(111)-oriented bixbyite In₂O₃ with a bare surface, surface In atom (bonded to 5 O, and to N of the adsorbate; 0.9 Å below the adsorbate-free surface's top heavy atom; one of 2 alike) beside intact adsorbed Hf(NEtMe)4, θ = 0.56 nm⁻²
functional: r2SCAN+rVV10
shortest bond length In-O: 2.14 Å
longest bond length In-O: 2.31 Å
bond length In-N (to the adsorbate): 2.31 Å